With derived from Eliashberg theory (on r²SCAN's linear response, with PBEsol's spin-orbit correction), we obtain for HfTiN2 in R-3m (spin-orbit: if heavy) a clean-limit depairing current density of 143 MA/cm².